In the lab, BaF2 (Fm-3m) shows a surface energy of 0.28 J/m² (experimental). cubic BaF2(110) surface (Fm-3m) (4.3 Å film) was studied in LDA (VWN) (remark: doubtful: it includes the strain energy of another functional's geometry), where its surface energy equals 0.48 J/m2.

Within DFT-PBEsol, Cu2Sb-type MnAlGe(100) surface (3.8 Å film) is found to have a surface energy of 1.62 J/m2.

Within DFT-PBEsol, Y2PtAg(110) surface (P4/mmm) (5.0 Å film) is found to have a surface energy of 1.05 J/m2.

Within r2SCAN+rVV10, Pb4CdS5(001) surface (I4/m) (11.7 Å film) is found to have a surface energy of 0.33 J/m2.

Measurements on ZrO2 (monoclinic, P21/c) find a mean surface energy of 2.9 J/m² (surface enthalpy, hydrated surface, averaged over facets, calorimetry on nanoparticles). monoclinic ZrO2(110) surface (10.9 Å film) was studied in DFT-r2SCAN, where its surface energy equals 1.46 J/m2.

Within PET-MAD-S 1.6 (machine-learned potential), the (11-20) surface of Ba2PdGe (R3m) (6.7 Å film) is found to have a surface energy of 0.54 J/m2.

CoNiAl3(010) surface (Imm2) (7.3 Å film) was studied in MACE-MPA-0 (machine-learned potential), where its surface energy equals 1.66 J/m2.

Rh3Pt(100) surface (I4/mmm) (5.7 Å film) was studied in vdW-DF-C09 (remark: doubtful: it includes the strain energy of another functional's geometry), where its surface energy equals 2.94 J/m2.

Tl3ClBr2(100) surface (Immm) (11.5 Å film) was studied in DFT (LDA) (remark: doubtful: it includes the strain energy of another functional's geometry), where its surface energy equals 0.24 J/m2.

Within DFT-PBEsol, VCr7(100) surface (I4/mmm) (6.0 Å film) is found to have a surface energy of 3.63 J/m2.

Within PET-OMat-S (machine-learned potential), MnPt3(0001) surface (P6_3/mmc) (6.8 Å film) is found to have a surface energy of 1.48 J/m2.

Within DFT-HSE06, PtPdNi2(11-20) surface (R-3m) (4.0 Å film) (remark: doubtful: it includes the strain energy of another functional's geometry) is found to have a surface energy of 1.85 J/m2.